Simulation summary

Ra2TeF2 (space group I4/mmm) was studied in r2SCAN shifted to the HSE06 gap+SOC, where its direct-transition absorption onset at α = 1 × 10⁴ cm⁻¹ equals 3.31 eV, its calculated onset–gap separation (E$_{onset}$ − E$_{gap}$) equals 0.22 eV, its direct-transition absorption onset at α = 10 × 10⁴ cm⁻¹ equals 3.92 eV, its coefficient of direct absorption for 589 nm light equals 0.00 per μm and its maximum theoretical PV efficiency for a 0.5-micrometer-thick absorber (direct absorption only) equals 2.4 %.
Within r2SCAN+U+rVV10 shifted to the HSE06 gap, CsK$_{2}$FeCl$_{5}$ (space group I4/mcm) is found to have a direct-transition absorption onset at α = 1 × 10⁴ cm⁻¹ of 4.08 eV, a calculated onset–gap separation (E$_{onset}$ − E$_{gap}$) of 0.41 eV, a direct-transition absorption onset at α = 10 × 10⁴ cm⁻¹ of 6.16 eV, a coefficient of direct absorption for 589 nm light of 0.00 per μm and a maximum theoretical PV efficiency for a 0.5-micrometer-thick absorber (direct absorption only) of 0.0 %.
Within r2SCAN shifted to the HSE06 gap, K$_{2}$CoH$_{5}$ (space group P4/mmm) is found to have a direct-transition absorption onset at α = 1 × 10⁴ cm⁻¹ of 4.34 eV, a calculated onset–gap separation (E$_{onset}$ − E$_{gap}$) of 1.08 eV, a direct-transition absorption onset at α = 10 × 10⁴ cm⁻¹ of 5.59 eV, a coefficient of direct absorption for 589 nm light of 0.00 per μm and a maximum theoretical PV efficiency for a 0.5-micrometer-thick absorber (direct absorption only) of 0.5 %.
CsRbB$_{2}$Br$_{8}$ (space group P-3) was studied in r2SCAN+rVV10 shifted to the HSE06 gap, where its direct-transition absorption onset at α = 1 × 10⁴ cm⁻¹ equals 6.20 eV, its calculated onset–gap separation (E$_{onset}$ − E$_{gap}$) equals 0.23 eV, its direct-transition absorption onset at α = 10 × 10⁴ cm⁻¹ equals 6.32 eV, its coefficient of direct absorption for 589 nm light equals 0.00 per μm and its maximum theoretical PV efficiency for a 0.5-micrometer-thick absorber (direct absorption only) equals 0.0 %.
PbCdOF$_{2}$ (space group Cmcm) was studied in r2SCAN+rVV10 shifted to the HSE06 gap, where its direct-transition absorption onset at α = 1 × 10⁴ cm⁻¹ equals 3.75 eV, its calculated onset–gap separation (E$_{onset}$ − E$_{gap}$) equals 0.58 eV, its direct-transition absorption onset at α = 10 × 10⁴ cm⁻¹ equals 4.83 eV, its coefficient of direct absorption for 589 nm light equals 0.00 per μm and its maximum theoretical PV efficiency for a 0.5-micrometer-thick absorber (direct absorption only) equals 0.6 %.
Within r2SCAN+rVV10 shifted to the HSE06 gap, Na$_{8}$OBr$_{3}$Cl$_{3}$ (space group R-3m) is found to have a direct-transition absorption onset at α = 1 × 10⁴ cm⁻¹ of 4.04 eV, a calculated onset–gap separation (E$_{onset}$ − E$_{gap}$) of 0.26 eV, a direct-transition absorption onset at α = 10 × 10⁴ cm⁻¹ of 5.81 eV, a coefficient of direct absorption for 589 nm light of 0.00 per μm and a maximum theoretical PV efficiency for a 0.5-micrometer-thick absorber (direct absorption only) of 0.1 %.
Within r2SCAN+rVV10 shifted to the HSE06 gap, C21H15NS (space group P-1) is found to have a direct-transition absorption onset at α = 1 × 10⁴ cm⁻¹ of 2.95 eV, a calculated onset–gap separation (E$_{onset}$ − E$_{gap}$) of 0.06 eV, a direct-transition absorption onset at α = 10 × 10⁴ cm⁻¹ of 3.00 eV, a coefficient of direct absorption for 589 nm light of 0.00 per μm and a maximum theoretical PV efficiency for a 0.5-micrometer-thick absorber (direct absorption only) of 5.0 %.
C15H8Br2N2 (space group P-1) was studied in r2SCAN+rVV10 shifted to the HSE06 gap, where its direct-transition absorption onset at α = 1 × 10⁴ cm⁻¹ equals 3.35 eV, its calculated onset–gap separation (E$_{onset}$ − E$_{gap}$) equals 0.10 eV, its direct-transition absorption onset at α = 10 × 10⁴ cm⁻¹ equals 4.23 eV, its coefficient of direct absorption for 589 nm light equals 0.00 per μm and its maximum theoretical PV efficiency for a 0.5-micrometer-thick absorber (direct absorption only) equals 1.8 %.
Rb$_{3}$La$_{3}$PuO$_{8}$ (space group R-3m) was studied in r2SCAN shifted to the HSE06 gap, where its direct-transition absorption onset at α = 1 × 10⁴ cm⁻¹ equals 3.41 eV, its calculated onset–gap separation (E$_{onset}$ − E$_{gap}$) equals 0.29 eV, its direct-transition absorption onset at α = 10 × 10⁴ cm⁻¹ equals 5.50 eV, its coefficient of direct absorption for 589 nm light equals 0.00 per μm and its maximum theoretical PV efficiency for a 0.5-micrometer-thick absorber (direct absorption only) equals 1.0 %.
Within r2SCAN shifted to the HSE06 gap, MgGaAlF$_{6}$ (space group P312) is found to have a direct-transition absorption onset at α = 1 × 10⁴ cm⁻¹ of 6.06 eV, a calculated onset–gap separation (E$_{onset}$ − E$_{gap}$) of 0.18 eV, a direct-transition absorption onset at α = 10 × 10⁴ cm⁻¹ of 6.08 eV, a coefficient of direct absorption for 589 nm light of 0.00 per μm and a maximum theoretical PV efficiency for a 0.5-micrometer-thick absorber (direct absorption only) of 0.0 %.
Within r2SCAN+rVV10 shifted to the HSE06 gap, C$_{12}$H$_{23}$BrO$_{3}$ (space group P-1) is found to have a direct-transition absorption onset at α = 1 × 10⁴ cm⁻¹ of 6.44 eV, a calculated onset–gap separation (E$_{onset}$ − E$_{gap}$) of 0.74 eV, a direct-transition absorption onset at α = 10 × 10⁴ cm⁻¹ of 6.98 eV, a coefficient of direct absorption for 589 nm light of 0.00 per μm and a maximum theoretical PV efficiency for a 0.5-micrometer-thick absorber (direct absorption only) of 0.0 %.
K$_{3}$NbO(PO$_{4}$)$_{2}$ (space group P2$_{1}$/c) was studied in r2SCAN shifted to the HSE06 gap, where its direct-transition absorption onset at α = 1 × 10⁴ cm⁻¹ equals 4.87 eV, its calculated onset–gap separation (E$_{onset}$ − E$_{gap}$) equals 0.18 eV, its direct-transition absorption onset at α = 10 × 10⁴ cm⁻¹ equals 5.43 eV, its coefficient of direct absorption for 589 nm light equals 0.00 per μm and its maximum theoretical PV efficiency for a 0.5-micrometer-thick absorber (direct absorption only) equals 0.0 %.
Within r2SCAN+rVV10 shifted to the HSE06 gap, (C$_{4}$H$_{6}$O$_{6}$)(C$_{4}$H$_{4}$N$_{2}$) (space group P1) is found to have a direct-transition absorption onset at α = 1 × 10⁴ cm⁻¹ of 4.52 eV, a calculated onset–gap separation (E$_{onset}$ − E$_{gap}$) of 0.15 eV, a direct-transition absorption onset at α = 10 × 10⁴ cm⁻¹ of 5.51 eV, a coefficient of direct absorption for 589 nm light of 0.00 per μm and a maximum theoretical PV efficiency for a 0.5-micrometer-thick absorber (direct absorption only) of 0.0 %.
C$_{6}$H$_{16}$Cu$_{2}$N$_{2}$O$_{12}$ (space group P-1) was studied in r2SCAN+rVV10 shifted to the HSE06 gap, where its direct-transition absorption onset at α = 1 × 10⁴ cm⁻¹ equals 4.43 eV, its calculated onset–gap separation (E$_{onset}$ − E$_{gap}$) equals 0.03 eV, its direct-transition absorption onset at α = 10 × 10⁴ cm⁻¹ equals 4.43 eV, its coefficient of direct absorption for 589 nm light equals 0.00 per μm and its maximum theoretical PV efficiency for a 0.5-micrometer-thick absorber (direct absorption only) equals 0.0 %.
Within r2SCAN+rVV10 shifted to the HSE06 gap, InBr2 (space group Pnna) is found to have a direct-transition absorption onset at α = 1 × 10⁴ cm⁻¹ of 3.24 eV, a calculated onset–gap separation (E$_{onset}$ − E$_{gap}$) of 0.44 eV, a direct-transition absorption onset at α = 10 × 10⁴ cm⁻¹ of 3.65 eV, a coefficient of direct absorption for 589 nm light of 0.00 per μm and a maximum theoretical PV efficiency for a 0.5-micrometer-thick absorber (direct absorption only) of 3.2 %.
K2ZnSnBr6 (space group R3) was studied in r2SCAN+rVV10 shifted to the HSE06 gap, where its direct-transition absorption onset at α = 1 × 10⁴ cm⁻¹ equals 3.51 eV, its calculated onset–gap separation (E$_{onset}$ − E$_{gap}$) equals 0.05 eV, its direct-transition absorption onset at α = 10 × 10⁴ cm⁻¹ equals 3.69 eV, its coefficient of direct absorption for 589 nm light equals 0.00 per μm and its maximum theoretical PV efficiency for a 0.5-micrometer-thick absorber (direct absorption only) equals 1.2 %.
Within r2SCAN shifted to the HSE06 gap, Sr2Sb2O5 (space group Pnma) is found to have a direct-transition absorption onset at α = 1 × 10⁴ cm⁻¹ of 3.50 eV, a calculated onset–gap separation (E$_{onset}$ − E$_{gap}$) of 0.41 eV, a direct-transition absorption onset at α = 10 × 10⁴ cm⁻¹ of 3.55 eV, a coefficient of direct absorption for 589 nm light of 0.00 per μm and a maximum theoretical PV efficiency for a 0.5-micrometer-thick absorber (direct absorption only) of 1.2 %.
Within r2SCAN shifted to the HSE06 gap, NaY(SO$_{4}$)$_{2}$ (space group P2$_{1}$/m) is found to have a direct-transition absorption onset at α = 1 × 10⁴ cm⁻¹ of 7.55 eV, a calculated onset–gap separation (E$_{onset}$ − E$_{gap}$) of 0.15 eV, a direct-transition absorption onset at α = 10 × 10⁴ cm⁻¹ of 7.73 eV, a coefficient of direct absorption for 589 nm light of 0.00 per μm and a maximum theoretical PV efficiency for a 0.5-micrometer-thick absorber (direct absorption only) of 0.0 %.
Within r2SCAN shifted to the HSE06 gap+SOC, Na$_{4}$HgI$_{4}$ (space group I4/m) is found to have a direct-transition absorption onset at α = 1 × 10⁴ cm⁻¹ of 4.18 eV, a calculated onset–gap separation (E$_{onset}$ − E$_{gap}$) of 0.01 eV, a direct-transition absorption onset at α = 10 × 10⁴ cm⁻¹ of 4.28 eV, a coefficient of direct absorption for 589 nm light of 0.00 per μm and a maximum theoretical PV efficiency for a 0.5-micrometer-thick absorber (direct absorption only) of 0.0 %.
Within r2SCAN shifted to the HSE06 gap, BiNb$_{3}$(PO$_{4}$)$_{6}$ (space group R3) is found to have a direct-transition absorption onset at α = 1 × 10⁴ cm⁻¹ of 3.79 eV, a calculated onset–gap separation (E$_{onset}$ − E$_{gap}$) of 0.04 eV, a direct-transition absorption onset at α = 10 × 10⁴ cm⁻¹ of 4.42 eV, a coefficient of direct absorption for 589 nm light of 0.00 per μm and a maximum theoretical PV efficiency for a 0.5-micrometer-thick absorber (direct absorption only) of 0.3 %.
Within r2SCAN+U shifted to the HSE06 gap, Cs$_{3}$MnO$_{4}$ (space group Imm2) is found to have a direct-transition absorption onset at α = 1 × 10⁴ cm⁻¹ of 3.79 eV, a calculated onset–gap separation (E$_{onset}$ − E$_{gap}$) of 0.02 eV, a direct-transition absorption onset at α = 10 × 10⁴ cm⁻¹ of 3.96 eV, a coefficient of direct absorption for 589 nm light of 0.00 per μm and a maximum theoretical PV efficiency for a 0.5-micrometer-thick absorber (direct absorption only) of 0.3 %.
Within r2SCAN+U shifted to the HSE06 gap, CaVF$_{6}$ (space group P-1) is found to have a direct-transition absorption onset at α = 1 × 10⁴ cm⁻¹ of 3.39 eV, a calculated onset–gap separation (E$_{onset}$ − E$_{gap}$) of 0.06 eV, a direct-transition absorption onset at α = 10 × 10⁴ cm⁻¹ of 6.42 eV, a coefficient of direct absorption for 589 nm light of 0.00 per μm and a maximum theoretical PV efficiency for a 0.5-micrometer-thick absorber (direct absorption only) of 0.7 %.
HgV2Cl4 (space group C2/m) was studied in r2SCAN+U+rVV10 shifted to the HSE06 gap, where its direct-transition absorption onset at α = 1 × 10⁴ cm⁻¹ equals 3.29 eV, its calculated onset–gap separation (E$_{onset}$ − E$_{gap}$) equals 0.01 eV, its direct-transition absorption onset at α = 10 × 10⁴ cm⁻¹ equals 3.81 eV, its coefficient of direct absorption for 589 nm light equals 0.00 per μm and its maximum theoretical PV efficiency for a 0.5-micrometer-thick absorber (direct absorption only) equals 2.2 %.
Ba2UO3N (space group Immm) was studied in r2SCAN shifted to the HSE06 gap, where its direct-transition absorption onset at α = 1 × 10⁴ cm⁻¹ equals 3.69 eV, its calculated onset–gap separation (E$_{onset}$ − E$_{gap}$) equals 0.52 eV, its direct-transition absorption onset at α = 10 × 10⁴ cm⁻¹ equals 5.09 eV, its coefficient of direct absorption for 589 nm light equals 0.00 per μm and its maximum theoretical PV efficiency for a 0.5-micrometer-thick absorber (direct absorption only) equals 0.7 %.